With rev-vdW-DF2//r²SCAN+rVV10, we obtain for HCl on the clean TiO₂-terminated tetragonal SrTiO₃(001) surface (coverage 0.83 per nm², intact) (remark: not checked against measurements; the real surface's reconstruction is left out; at best metastable, as a reacted form is lower in r2SCAN+rVV10) an adsorption energy (negative if bound) of -0.16 eV.

Calculations on β-Ga₂O₃ (space group C2/m) doped with 3.2×10²¹ cm⁻³ Sn (8.33% substitution on the Ga sublattice) (periodic array of neutral dopants, site beside 6 O, at the undoped r2SCAN lattice, site symmetry m, no spin-orbit coupling) with LAK on r²SCAN geometries (remark: not checked against measurements) yield a number of free electrons per dopant of 1.

Calculations on zinc-site palladium in wurtzite ZnO (net spin 3 μB at charge +1 and 2 μB at charge 0) with HISS (remark: such values missed their lab check) yield a relaxation energy (charge +1, from the geometry of charge 0) of 0.85 eV, a Huang Rhys factor (charge +1, from the geometry of charge 0) of 23, an effective phonon energy (charge +1, along the +1/0 configuration coordinate) of 32 meV, a relaxation energy (charge 0, from the geometry of charge +1) of 0.92 eV, a Huang Rhys factor (charge 0, from the geometry of charge +1) of 25 and an effective phonon energy (charge 0, along the +1/0 configuration coordinate) of 32 meV.

Calculations on orthorhombic SrPdIn (Pnma) (r2SCAN structure, axes b < a < c) with PBEsol + Boltzmann transport with a constant mean free path (remark: the same calculation in r2SCAN missed its lab check; so anisotropic that a polycrystal's value can lie far from the mean) yield an ordinary weak-field Hall coefficient at 295 K (negative if electron-like) (field along a) of 2.72 ×10⁻¹⁰ m³/C, an ordinary weak-field Hall coefficient at 295 K (negative if electron-like) (field along b) of -4.74 ×10⁻¹⁰ m³/C, an ordinary weak-field Hall coefficient at 295 K (negative if electron-like) (field along c) of 2.52 ×10⁻¹⁰ m³/C and an ordinary weak-field Hall coefficient at 295 K (negative if electron-like) (averaged over directions) of 0.167 ×10⁻¹⁰ m³/C.

With transition-state theory on r²SCAN+rVV10, we obtain for the reaction [C2H3O2]* + Ru(tmm)(CO)3 → [C2H3O2]Ru(tmm)(CO)2* + CO (Ru(tmm)(CO)3 = tricarbonyl(trimethylenemethane)ruthenium) at a full inhibitor layer of acetic acid (bound by AcOH + OH* → C2H3O2* + H2O; 5.4 per nm²), less one molecule per cell, on non-crystalline Al₂O₃ with 7.2 surface OH groups per square nanometer (1.11 nm² cell, gas at 10 Pa) (remark: not checked against measurements; an unconfirmed saddle; one patch of a glass that a learned potential made; the reference layer relaxed to a lower form; the slab has a lower form; with estimated vibrations) a log10 of the net rate per site in s⁻¹, ignoring competing reactions (150 °C) of -17.9, a log10 of the net rate per site in s⁻¹, ignoring competing reactions (250 °C) of -14.8 and a log10 of the net rate per site in s⁻¹, ignoring competing reactions (350 °C) of -12.7.

With HSE06-D3(BJ) on r²SCAN+rVV10 geometries, we obtain for an antiparallel bilayer of SnSe2 midway between AbC AcB and AbC BaC stacking (under a vertical pressure of 8 GPa, sites lettered from the bottom, anions in capitals) (remark: not checked against measurements; sensitive to the layer spacing, which this method didn't relax) an energy (enthalpy) relative to AbC AcB stacking of 115.52 meV per unit cell.

With r²SCAN+rVV10, we obtain for Ni/1H-WS₂ free-standing monolayer with a four-S vacancy cluster made of two adjacent empty columns (one Ni atom) (remark: not checked against measurements) a barrier to pass through the sheet from where it lands of 1.87 eV.

With ωB97M-V/SMD//B3LYP-D4, we obtain for the Ge–O bond-breaking reaction in aqueous OH⁻ etching of SiGe oxide, modeled by the Ge(OH)₃-OSiH₃ cluster (3 further explicit waters, etchant at 1 mol/L, associative path) (remark: this method missed its lab check) a Gibbs energy of the reactant complex relative to the separated reactants (25 °C) of -7.3 kJ/mol, a Gibbs energy of the first transition state relative to the separated reactants (Ge-O forms and H transfer, 25 °C) of 20.4 kJ/mol, a Gibbs energy of the intermediate relative to the separated reactants (adduct, 25 °C) of -27.5 kJ/mol, a Gibbs energy of the second transition state relative to the separated reactants (Ge-O breaks, 25 °C) of 1.9 kJ/mol and a Gibbs energy of the product complex relative to the separated reactants (25 °C) of -15.2 kJ/mol.

With r²SCAN on HSE06 geometries, we obtain for a vacant indium site in bixbyite In₂O₃ (charge +2, spin 3/2, on the In site with 6 O at a mean 2.19 Å, about C2 symmetry, nucleus: O with 3 In at 2.17 to 2.27 Å, with the most spin, mean of 2 alike) (remark: a lower, rearranged state exists; the state is in doubt; the ground state is unsure; in a test radical the isotropic part was over 25% off the all-electron value) an isotropic ¹⁷O hyperfine coupling a of -30.3 MHz and an axial ¹⁷O hyperfine coupling b (A∥ = a + 2b) of -38.7 MHz.

Calculations on the surface reaction CH₃C(O)CHCCH₂_ads → CH₃C(O)CHCCH_ads + H_ads on single-crystal Mo(321) with harmonic transition-state theory on optB88-vdW//rev-vdW-DF2 (remark: the same calculation in rev-vdW-DF2 missed its lab check on barriers) yield a log10 of the forward rate constant in s⁻¹ (200 °C) of 9.3, a log10 of the forward rate constant in s⁻¹ (300 °C) of 10.0, a log10 of the forward rate constant in s⁻¹ (400 °C) of 10.5, a log10 of the backward rate constant in s⁻¹ (300 °C, per site at unit coverages) of 1.0 and a log10 of the reaction probability per collision from the gas (300 °C) of 0.0.

With HSE06, we obtain for a Si vacancy near the interface of SiO2 on 4H-SiC(11-20) (3.8 Å into the 4H-SiC from interface 2, at a site bonded to 4 C) (remark: one site in one model; this method missed its lab check) a vertical level above valence band of 4H-SiC (charge -1 to -2) of 2.70 eV, a relaxation energy after the vertical transition (charge -1 to -2) of 0.40 eV, a vertical level above valence band of 4H-SiC (charge -2 to -1) of 1.94 eV, a relaxation energy after the vertical transition (charge -2 to -1) of 0.36 eV and a mass-weighted displacement ΔQ between the charge states (-1/-2) of 1.0 amu^½ Å.

Calculations on a Ga atom (bonded to 4 O; 3.62 Å from the defect) at an O vacancy holding one H (charge -1; as H on metal; the missing O was bonded to 2 In, 1 Ga and 1 Zn; nearest metals Ga at 1.8 Å, In at 1.9 Å, Zn at 2.6 Å, In at 3.0 Å and Ga at 3.6 Å) in non-crystalline In–Ga–Zn oxide with [In]:[Ga]:[Zn] = 1:3:2 with HSE06 on r²SCAN geometries (remark: such values missed their lab check; a learned potential made the glass; it may ionize in a larger cell; metals trap two of the electrons, and in HSE06 such forms are almost never as stable as charge +1) yield a quadrupole coupling C_Q of ⁷¹Ga of -18.1 MHz.